DFT results

compound, symmetry, system, method, remark, ΔE_sub [eV]
RbMgBO3, P63/mmc, "Zn substituting for B, 1 in 6", TPSS, doubtful: it includes the strain energy of another functional's geometry, 4.8
ordered Sn0.5Ge0.5C, No. 156, "gallium replacing germanium (GaGe) (site 2 of 2), on 1 of 8 sublattice sites", vdW-DF-cx, doubtful: it includes the strain energy of another functional's geometry, 0.5